* hexagonal HfN in P6₃/mmc, hexagonal: r²SCAN+rVV10 volumetric mass density 13.36 g/cm³, atomisation energy per atom 7.35 eV/atom, DOS at EF 0.305 per eV per atom; vs observed: HfN (Fm-3m): density = 14 g/cm³ (theoretical density); HfN (NaCl type, Fm-3m): cohesive energy = 8.03 eV per atom
* trigonal Tb₂ZnTl₃ in P3m1, trigonal: DFT-r2SCAN volumetric mass density 11.00 g/cm³, energy above the lowest-energy combination of other phases 62 meV/atom, DOS at EF 0.51 per eV per atom